Compound	Symmetry	Method	Remark	Result
Y-Sc-Ni-Ru compound YScNiRu	F-43m, no. 216	DFT (r2SCAN)	-	abs. cross section per particle volume (small sphere in water, 400–700 nm) 18 μm²/μm³; abs. cross section per particle volume (small sphere in water, 700–1350 nm) 5.9 μm²/μm³
Zr6Co2Ru	Immm	DFT (r2SCAN)	-	ρλ figure of merit along the worst transport axis 21.7 ×10⁻¹⁶ Ω m²
thallium lead indium bromide TlPbIn₂Br₆	R3, no. 146	r2SCAN+rVV10	-	N(E_F) with SOC 0.14 per eV per atom
Cu2TcCl6	R-3	r2SCAN+rVV10	-	mean Bader effective charge Q_B of Cu 0.73 e; mean Bader effective charge Q_B of Tc 1.63 e; mean Bader effective charge Q_B of Cl -0.52 e
RbAgGeF₆	P312, no. 149	DFT (r2SCAN)	-	average atomic basin volume of rubidium from Bader analysis 27.7 Å3; average atomic basin volume of silver from Bader analysis 21.9 Å3; average atomic basin volume of germanium from Bader analysis 5.5 Å3; average atomic basin volume of fluorine from Bader analysis 16.1 Å3
Al₂S₃ (aluminium sulfide)	Cc, no. 9	DFT (r2SCAN)	-	bulk-to-shear modulus ratio 1.47; longitudinal speed of sound 5.69 km/s; shear sound velocity 3.40 km/s; Debye sound velocity v_D 3.76 km/s; Debye temperature T_D 401 K; κ_L,min 0.89 W m⁻¹ K⁻¹
Ba₄BiAsO	I4mm, no. 107	r2SCAN shifted to the HSE06 gap + SOC	-	refractive index n (λ → ∞) 2.90; high-frequency dielectric constant 8.44; 589 nm refractive index 3.44; Δn (long-wavelength limit) 0.081; birefringence at 589 nm 0.228; direct absorption onset at α = 1 μm⁻¹ 0.85 eV
C15H13NO3	P-1	r2SCAN+rVV10	-	electric field gradient V_zz at N -10.0 ×10²¹ V/m²; η_Q(N) 0.27; modulus of the nitrogen nuclear quadrupole coupling e²Qq/h 4.96 MHz; highest nuclear quadrupole resonance frequency of nitrogen 4.06 MHz
Hf-Mn-Au compound HfMnAu₄	C2/m, no. 12	DFT (r2SCAN)	metallic, and in good metals electrons carry most of the heat	bulk-to-shear modulus ratio 3.17; longitudinal speed of sound 3.60 km/s; shear sound velocity 1.70 km/s; Debye sound velocity v_D 1.91 km/s; Debye temperature T_D 218 K; κ_L,min 0.57 W m⁻¹ K⁻¹
Pr-Cu-Pb compound PrCuPb	P6₃/mmc, no. 194	DFT (r2SCAN)	4f levels left out	theoretical E_g (with SOC) 0.00 eV
lithium thorium chloride Li₂ThCl₈	C2/m, no. 12	r2SCAN+rVV10	-	average atomic basin volume of lithium from Bader analysis 3.7 Å3; average atomic basin volume of thorium from Bader analysis 20.2 Å3; average atomic basin volume of chlorine from Bader analysis 34.4 Å3
C₆H₄CoN₄O₂	P2₁2₁2₁, no. 19	r2SCAN+rVV10	-	average atomic basin volume of cobalt from Bader analysis 10.4 Å3; average atomic basin volume of carbon from Bader analysis 9.5 Å3; average atomic basin volume of oxygen from Bader analysis 15.5 Å3; average atomic basin volume of nitrogen from Bader analysis 13.5 Å3; average atomic basin volume of hydrogen from Bader analysis 6.1 Å3
strontium hafnium vanadium oxide SrHfVO₅	C2/c, no. 15	r2SCAN+U	-	average atomic basin volume of strontium from Bader analysis 17.1 Å3; average atomic basin volume of hafnium from Bader analysis 10.0 Å3; average atomic basin volume of vanadium from Bader analysis 8.6 Å3; average atomic basin volume of oxygen from Bader analysis 15.5 Å3
pyrite-type palladium pernitride	Pa-3, no. 205	DFT (r2SCAN)	-	mean Bader effective charge Q_B of Pd 0.77 e; mean Bader effective charge Q_B of N -0.38 e
NH₄CaBr₃	Pnma, no. 62	r2SCAN+rVV10	-	conduction-band effective mass along b 0.36 m0; m_e* along a 0.40 m0; electron m* (∥ c) 0.41 m0
Ca-Hf-Pt compound CaHfPt₂	P4/mmm, no. 123	DFT (r2SCAN)	-	ω_p 5.45 eV; RMS Fermi velocity 6.65 ×10⁵ m/s; electrical resistivity times electron MFP 12.0 ×10⁻¹⁶ Ω m²; smallest intraband plasma frequency 4.95 eV; ħω_p (max) 5.68 eV; figure of merit ρλ along the optimal transport axis 11.8 ×10⁻¹⁶ Ω m²